Calculated properties

crystal, symmetry, method, bulk modulus B [GPa]
monoclinic Ta2W4C3N3, Cm, PET-OMat-S (machine-learned potential), 356
cubic Zr2AuSe4, Fd-3m, GFN1-xTB (tight binding), 75